crystal & system & functional & remark & quadrupole coupling C_Q of ¹⁷O [MHz] & field-gradient asymmetry η \\
\hline
amorphous InGaZnO4 & O atom (bonded to 2 In and 1 Ga; 2.80 Å from the defect) at an O vacancy (charge 0; the missing O was bonded to 2 In and 1 Ga; nearest metals In at 1.9 Å, In at 1.9 Å, Ga at 3.0 Å, In at 3.1 Å and Ga at 3.5 Å) & r2SCAN & such values missed their lab check; a learned potential made the glass & 4.77 & 0.45 \\